Calculations on Nb substituting for Co in CsCl-type CoSi (Pm-3m) (25% Nb) with HSE (remark: doubtful) yield a total spin magnetic moment of the cell of 1.779 μ_B and a largest atomic spin magnetic moment of 0.974 μ_B.
With PET-OMat-S (machine-learned potential), we obtain for an Al dopant on a Zn site (site 2 of 2) in La4Zn3Si5 (P-6m2) (1 in every 9 substituted) an energy of substitution of 0.00 eV.
Calculations on a neutral Li-on-Pt antisite in Li2PtAl (F-43m) (64-atom cell) with r²SCAN yield a N(E) within ~0.4 eV of EF of 0.329 states/eV per atom.
With HSE, we obtain for NaYCo4O8 (F-43m) a theoretical maximum gap around the Fermi energy of 4.122 eV and a theoretical energy separation between the highest filled and lowest empty states of 4.122 eV.
With GGA-PBEsol, we obtain for a Zn dopant on a Cd site in BeCd3Te4 (P-43m) (1 in every 12 substituted) (remark: doubtful) an energy of substitution of -0.02 eV.
With DFT-LDA, we obtain for the Ca2SiO4(010) surface (C2/c) (film 11.0 angstroms in thickness) an electron affinity (EA) of 2.85 eV.
Calculations on Ag3Sn4 (C2/m) with SevenNet-l3i5 (machine-learned potential) yield a frequency of the lowest Γ-point optical mode (negative values denote imaginary frequencies) of 34.65 cm⁻¹.
With vdW-DF2, we obtain for a Br dopant on a S site in WSTe (F-43m) (1 in every 16 substituted) (remark: doubtful: it includes the strain energy of another functional's geometry) an energy of substitution of 0.99 eV.
With HISS, we obtain for NaSnBr3 (Cmc21) a theoretical energy gap of 3.25 eV.
With GGA-PBEsol, we obtain for Cs2KAu3C6 (C2/m) (remark: doubtful: it relaxed to a cell whose proportions differ from the given one's by over 8%) a harmonic mean of the directional hole effective masses of 0.687 mₑ and a mixing energy relative to CsAuC2 and KAuC2 in the P4/mmm structure of 8.673 meV/atom.
With MGGAC, we obtain for the ordered AgCl0.5Br0.5(010) surface (Fmm2) (film 11.8 angstroms in thickness) a theoretical energy gap of 2.53 eV.
With HSE, we obtain for a neutral Cu antisite on the Sr site in SrCuBiS3 (Cmcm) (periodic cell with 36 atoms) (remark: doubtful) a theoretical maximum gap around the Fermi energy of 1.123 eV.
Calculations on hexagonal PdTe with optPBE-vdW yield a N(E) within ~0.4 eV of EF of 0.513 states/eV per atom.
Calculations on the MnNi5Zn6(001) surface (Immm) (film 16.9 angstroms in thickness) with HSE yield a net magnetic moment μ of 0.31 μB/atom.
Calculations on a neutral Re antisite on the Nb site (site 2 of 2) in Nb2WReSe8 (Pmm2) (periodic cell with 24 atoms) with r2SCAN+rVV10 yield a largest atomic spin magnetic moment of 0.303 μ_B.
With r²SCAN, we obtain for Ag5BiTe6 (C2/m) a V/N of 26.4 A^3/atom.
Calculations on an Au dopant on a Co site (next to 5 Hf and 2 Zr) in ordered Hf1.5Zr0.5Co (Pmc21) (1 in every 8 substituted) with GGA-PBEsol yield an energy of substitution of -0.01 eV.
Calculations on the MgNi6Ge6(10-11) surface (P6/mmm) (film 7.6 angstroms in thickness) with HSE yield a theoretical energy gap of 0.00 eV.
With r²SCAN, we obtain for a Cu dopant on a Pd site in Pd3In (Pm-3m) (1 in every 24 substituted) an energy of substitution of 0.11 eV.
Calculations on Mg15Rh3CuHg2 (C2/m) with SOGGA yield a formation energy of -0.16 eV/atom.
Calculations on Y5Bi4Se (I4/m) with HSE (remark: doubtful: it includes the strain energy of another functional's geometry) yield a formation energy of -1.31 eV/atom.
Calculations on AgZnGaS3 (P1) with r²SCAN yield a V/N of 20.8 A^3/atom.
With HSE, we obtain for SrZrPI (R3m) a N(E) within ~0.2 eV of EF of 0.255 states/eV per atom and an avg. Fermi velocity vF of 1.824 10⁵ m/s.
Calculations on In7GaAl2P6As4 (C2) with HSE yield a volumetric mass density of 4.694 g/cm^3, an average nearest-neighbor distance of 2.502 Å, a lattice parameter a of 5.845 Å, a length of lattice vector b of 29.27 Å, a cell length c of 5.844 Å and a lattice parameter β (conventional cell) of 90.09 degrees.
Calculations on La5YSb6 (C2/m) with HISS yield a theoretical energy gap of 0.00 eV.
Calculations on a Ba dopant on a K site (6-fold site) in K4PtP2 (R-3m) (1 in every 16 substituted) with r²SCAN (remark: doubtful: a missing or small moment may come from starting with too little spin, or none) yield a N(E) within ~0.4 eV of EF of 0.655 states/eV per atom.
With r2SCAN+D3(BJ)-ATM, we obtain for a Hf dopant on a Nb site (14-fold site) in Nb4W2Mo3 (P-3m1) (1 in every 16 substituted) (remark: doubtful: the average over energy may be far from the value at the Fermi level itself, and can even change the other way) a N(E) within ~0.4 eV of EF of 0.598 states/eV per atom.
Calculations on a neutral Ni monovacancy in perovskite LiNiH3 (relative to the pure elements, supercell of 40 atoms) with DFT-LDA (remark: doubtful: it includes the strain energy of another functional's geometry) yield a formation enthalpy of 1.12 eV.
With PET-OMat-S (machine-learned potential), we obtain for a neutral Ga-on-Al antisite in ScGa3Al2N6 (P-4m2) (48-atom cell, from the pure elements) a formation enthalpy of 1.83 eV.
Calculations on an In dopant on an Ag site in SrMg4AgZn2 (R-3m) (1 in every 4 substituted) with r²SCAN yield a N(E) within ~0.4 eV of EF of 0.400 states/eV per atom.
With MACE-MPA-0 (machine-learned potential), we obtain for B4CO4 (I-4) a shear modulus (VRH average) of 185.0 GPa, an E_VRH of 435.3 GPa, an elastic stiffness coefficient c11 of 437.4 GPa, an elastic stiffness coefficient c12 of 171.7 GPa, an elastic stiffness coefficient c13 of 105.2 GPa and an elastic stiffness coefficient c33 of 392.9 GPa.
With BLYP+SOC, we obtain for the UPtSn(10-10) surface (P-62m) (film 6.3 angstroms in thickness) (remark: doubtful: it includes the strain energy of another functional's geometry) a γ_surf of 0.65 J/m2.